First-principles data

* C in Fd-3m, Cu on C's site, charge -1, 2 unpaired electrons, no free-carrier scattering: PBEsol (partly with r2SCAN force constants) + T-matrix and Boltzmann transport (remark: the same calculation in r2SCAN missed its lab check on dopants that give free carriers; leaves out scattering by the defect's spin or reorientation; rough, as it's largely extrapolated to long waves; rough, as its spin state depends on the k-points) lattice part of the thermal conductivity at 300 K with 1 × 10²¹ defects per cm³ 110 W/m-K
* 4H-silicon carbide, substitutional Cu on the C site, 4H phase, Cu displaced from the quasi-cubic C site on relaxation, +3 charge state, without phonon-electron scattering, isotropic average: HSE06 (partly with r2SCAN force constants) + T-matrix and Boltzmann transport (remark: the same calculation in r2SCAN missed its lab check on dopants that give free carriers; the defect's scattering is probably a little low; may not be converged in the phonon mesh; from a small supercell, whose images affect the defect strongly) lattice thermal conductivity (LTC) with 1 × 10^17 defects/cm^3 at T = 300 K 468 W/m-K, 300 K lattice thermal conductivity at a defect density of 1E18 cm-3 442 W/m-K, lattice thermal conductivity (LTC) with 1 × 10^19 defects/cm^3 at T = 300 K 331 W/m-K, lattice thermal conductivity at 300 K for a defect concentration of 1 × 10²⁰ cm⁻³ 144 W/m-K
* beta-gallium oxide in C2/m, vacant O lattice site, fourfold O site, neutral, 1e20 defects/cm³, axes b < c < a: r2SCAN + T-matrix and Boltzmann transport (remark: this method missed its lab check; a lower structure may have been missed; this charge state may not be the stable one) κph (∥ a, 300 K) 11.7 W/m-K, κph (∥ b, T = 300 K) 18.6 W/m-K, lattice thermal conductivity κL along c* at 300 K 15.4 W/m-K
* 2H-aluminum nitride, substitutional Sn on the Al site, charge state +1, free-carrier scattering neglected, defect concentration 1 × 10²⁰ cm⁻³: r2SCAN + T-matrix and Boltzmann transport (remark: this method missed its lab check on dopants that give free carriers; the defect's scattering is probably a little low) phonon thermal conductivity normal to the c-axis at 300 K 137 W/m-K, c-axis lattice thermal conductivity κL at 300 K 138 W/m-K
* AlSb in F-43m, Te on Sb's site, charge +1, no free-carrier scattering, 1e20 defects/cm³: r2SCAN + T-matrix and Boltzmann transport (remark: this method missed its lab check on dopants that give free carriers) lattice thermal conductivity at 300 K with defect scattering from the mass difference only 62.2 W/m-K